With PBEsol, we obtain for a neutral missing Si atom (site 2 of 2) in CSi5N8 [I-4] (56-atom cell, from the pure elements) a formation energy E_f of 10.40 eV.
Calculations on Ge at the P position (next to 1 Al and 3 Ga) in AlGa2P2Sb [P3m1] (1 in 8) with PBE yield an a-axis length of 4.045 Å, a lattice constant c of 10.15 Å, a doped-site bond distance d_avg, averaged over the 4 nearest neighbours of 2.443 Å and a relative change in volume per atom of 0.315 %.
With PBEsol, we obtain for Hf2YB6 [R-3m] a theoretical density of 9.096 g cm⁻³, an average nearest-neighbor distance of 2.060 Å, an a-axis length of 5.502 Å, a lattice constant c of 10.67 Å, a mean Y–neighbor distance (12 nearest neighbors) of 2.562 Å and a mean Hf–neighbor distance (12 nearest neighbors) of 2.551 Å.
Calculations on MoSiC2 [P63mc] with PBE yield an average volume per atom of 11.7 Å³/atom.
With PBEsol, we obtain for the (100) surface plane of ordered Hf0.5Ti0.5O2 [C2/m] (10.0 Å film) an electron affinity χ of 4.06 eV.
With HSE06@PBE, we obtain for a slab cut parallel to the (001) plane of Na3PS4 (about 14 Å thick (on the ordered crystal's own axes), with Te for the outermost S) an electron affinity χ of 3.58 eV.
With PBE, we obtain for the (001) surface plane of NbYO4 [P2/c] (8.0 Å film) an ionization energy of 7.18 eV.
Calculations on the (11-20) surface plane of ordered GaP0.5Sb0.5 [R3m] (4.1 Å film) with r2SCAN+D3(BJ)-ATM yield a surface energy of 0.56 J/m².
Calculations on a sheet of SnBiSbTe4 [R3m] (1 layer) with MACE-MPA-0 (machine-learned potential) (remark: doubtful: it includes the strain energy of another functional's geometry) yield a formation energy per atom of -0.24 eV per atom.
Calculations on WVTiN3 [Amm2] with PET-MAD-S 1.6 (machine-learned potential) yield an average volume per atom of 9.4 Å³/atom.
With r²SCAN, we obtain for the (110) surface of Li2PdAl [F-43m] (4.3 Å film) a work function φ of 3.55 eV.
Calculations on phosgenite-type Pb2CO3Br2 with LDA yield a calculated widest gap in the density of states around E_F of 2.634 eV and a calculated occupied-unoccupied gap of 2.634 eV.